Computed values

HSE06 ΔSCF on r2SCAN geometries run on amorphous InGaZnO4, metal with a share of the trapped electrons at interstitial H (charge -1; with two electrons trapped on metals) (remark: not checked against measurements; a learned potential made the glass; some sites may ionize in a larger cell; some sites aren't minima in HSE06; most sites include a lasting rearrangement of the glass; most sites are probably less stable than at charge +1) finished: scatter (1σ) of the core-level In 3d binding-energy shift (over 68 sites where that is In) = 0.32 eV, scatter (1σ) of the core-level Zn 2p binding-energy shift (over 24 sites where that is Zn) = 0.38 eV
r2SCAN ΔSCF run on amorphous phase of In-Ga-Zn-O with 2:1:1 cation stoichiometry, nearest metal to an H on metal at an O vacancy holding one H (charge -1; with two electrons trapped on metals) (remark: not checked against measurements; a learned potential made the glass; most sites may ionize in a larger cell; some sites include a lasting rearrangement of the glass; most sites are probably less stable than at charge +1) finished: scatter (1σ) of the core-level In 3d binding-energy shift (over 10 sites where that is In) = 0.20 eV, scatter (1σ) of the core-level Zn 2p binding-energy shift (over 13 sites where that is Zn) = 0.27 eV